Calculated properties

Formula; Case; Method; Si-Sb distance (bond to the leaving group) [Å]; Si-O distance (new bond) [Å]; Angle between the new bond and the bond to the leaving group [degrees]
first intermediate in the aqueous cleavage of the Si-Sb bond of SiF3-SbH2 (a cluster model of antimony-doped silicon) by water; "3 further explicit waters, in pure water, associative path; at this point: adduct"; B3LYP-D4/C-PCM; 2.601; 1.697; 126